Calculated properties

Task: estimate the PBEsol+SOC + Landauer transport result for C at the Σ5 (001) twist grain boundary in bcc W (interstitial, 1.99 solute atoms per nm²) (remark: the same calculation in r2SCAN missed its lab check on pure metals' clean boundaries; may not be converged).
Answer: excess specific resistance relative to the clean boundary -0.14 fΩ m², areal resistance 2.11 fΩ m², mean electron reflection probability 63.2 % and Landauer conductance per unit area 0.2994 ×10¹⁵ S/m²